Formula & Space group & System & Method & Remark & Result & observed \\
\hline
CdLiO$_{2}$Rb & C2/m & biaxially strained by +3% in the (001) plane & r2SCAN+D3(BJ)-ATM & - & relative permittivity ε$_{r}$ (electronic contribution, averaged over directions) 3.565; direction-averaged n(0) 1.888 & - \\
monoclinic aluminium niobate & - & under biaxial strain of +2% in the (001) plane, other dimensions fixed & r2SCAN+D3(BJ)-ATM & - & relative permittivity ε$_{r}$ (electronic contribution, averaged over directions) 3.911; direction-averaged n(0) 1.978 & - \\
AgCd2InSe2S2 & Fmm2 & on the lattice of NaCd2InSe2S2 & r2SCAN & doubtful & relative permittivity ε$_{r}$ (electronic contribution, averaged over directions) 6.643; direction-averaged n(0) 2.577 & - \\
NaAg3HfS4 & P-43m & - & AM05 & - & relative permittivity ε$_{r}$ (electronic contribution, averaged over directions) 5.037; direction-averaged n(0) 2.244; birefringence (n$_{e}$ − n$_{o}$) 0.000 & - \\
CdSSeZn & P3m1 & - & PBEsol & doubtful & relative permittivity ε$_{r}$ (electronic contribution, averaged over directions) 6.886; direction-averaged n(0) 2.624 & - \\
Ca$_{2}$PbSe$_{2}$SrTe$_{2}$ & P2/m & - & r2SCAN & - & relative permittivity ε$_{r}$ (electronic contribution, averaged over directions) 6.698; direction-averaged n(0) 2.588 & - \\
ordered Cs$_{0.25}$Rb$_{0.75}$Br$_{2}$ & Cm & - & PBEsol & - & relative permittivity ε$_{r}$ (electronic contribution, averaged over directions) 3.970; direction-averaged n(0) 1.993 & - \\
NaLi2TlI4 & Cmmm & - & r2SCAN & - & relative permittivity ε$_{r}$ (electronic contribution, averaged over directions) 3.913; direction-averaged n(0) 1.978 & - \\
Cd$_{3}$Cl$_{3}$P & Pm & - & PBEsol & doubtful & relative permittivity ε$_{r}$ (electronic contribution, averaged over directions) 4.410; direction-averaged n(0) 2.100 & - \\
BF$_{5}$Li$_{2}$ & I4$_{1}$/amd & - & r2SCAN+D3(BJ) & - & relative permittivity ε$_{r}$ (electronic contribution, averaged over directions) 1.847; direction-averaged n(0) 1.359; birefringence (n$_{e}$ − n$_{o}$) -0.010 & - \\
gallium antimonate & P2$_{1}$/c & - & r2SCAN+D3(BJ) & - & relative permittivity ε$_{r}$ (electronic contribution, averaged over directions) 4.049; direction-averaged n(0) 2.012 & - \\
Fr$_{2}$I$_{6}$KSc & Fm-3m & keeping the Fr$_{2}$KYI$_{6}$ lattice & r2SCAN & - & relative permittivity ε$_{r}$ (electronic contribution, averaged over directions) 3.198; direction-averaged n(0) 1.788; birefringence (n$_{e}$ − n$_{o}$) 0.000 & - \\
Mg3HfTi2Ir3Ga3 & Imm2 & - & PBEsol & doubtful & relative permittivity ε$_{r}$ (electronic contribution, averaged over directions) 20.71; direction-averaged n(0) 4.550 & - \\
GaGeKSe$_{4}$ & I-4 & - & PBEsol & - & relative permittivity ε$_{r}$ (electronic contribution, averaged over directions) 5.970; direction-averaged n(0) 2.443; birefringence (n$_{e}$ − n$_{o}$) -0.075 & - \\
CsMg$_{2}$RbSb$_{2}$ & P4mm & - & r2SCAN & - & relative permittivity ε$_{r}$ (electronic contribution, averaged over directions) 6.607; direction-averaged n(0) 2.570 & - \\
BaPRb & F-43m & - & PBEsol & doubtful & relative permittivity ε$_{r}$ (electronic contribution, averaged over directions) 6.480; direction-averaged n(0) 2.546 & - \\
GePb2Si2C4Sn & P1 & - & PBEsol & doubtful & relative permittivity ε$_{r}$ (electronic contribution, averaged over directions) 15.74; direction-averaged n(0) 3.967 & - \\
BaO$_{6}$Pt$_{2}$Sr & Amm2 & - & r2SCAN & doubtful & relative permittivity ε$_{r}$ (electronic contribution, averaged over directions) 7.051; direction-averaged n(0) 2.655 & - \\
zinc silicate & P-3m1 & - & PBEsol & - & relative permittivity ε$_{r}$ (electronic contribution, averaged over directions) 3.751; direction-averaged n(0) 1.937; birefringence (n$_{e}$ − n$_{o}$) 0.041 & Zn2SiO4 (R-3): refractive index = 1.72; Zn2SiO4 (willemite, R-3): size of the birefringence = 0.03 (at 589 nm) \\
monoclinic TaRbSI4 & C2 & - & r2SCAN & - & relative permittivity ε$_{r}$ (electronic contribution, averaged over directions) 4.802; direction-averaged n(0) 2.191 & - \\
MgO$_{8}$P$_{2}$Sn & C2/m & biaxially strained by -0.5% in the (100) plane & r2SCAN+D3(BJ) & - & relative permittivity ε$_{r}$ (electronic contribution, averaged over directions) 2.890; direction-averaged n(0) 1.700 & - \\
MgZn2CdS3Se & Cm & - & PBEsol & - & relative permittivity ε$_{r}$ (electronic contribution, averaged over directions) 5.925; direction-averaged n(0) 2.434 & - \\
NaAcPb2Se2S2 & Imm2 & - & r2SCAN & doubtful & relative permittivity ε$_{r}$ (electronic contribution, averaged over directions) 9.555; direction-averaged n(0) 3.091 & - \\
CsBiSe2 & R3m & - & r2SCAN+D4 & - & relative permittivity ε$_{r}$ (electronic contribution, averaged over directions) 8.029; direction-averaged n(0) 2.834 & - \\